First-principles data

formula; functional; shortest Y-C distance to the leaving ligand in the reactant [Å]; longest Y-C distance to the leaving ligand in the reactant [Å]; total Wiberg-Mayer bond order to the leaving ligand; Bader charge on the leaving ligand in the reactant [e]; electronic dissociation energy to unrelaxed fragments [kJ/mol]
the gas-phase reaction Y(MeCp)3 → Y(MeCp)2 + MeCp; PBE0-D3(BJ); 2.644; 2.710; 0.98; -0.64; 424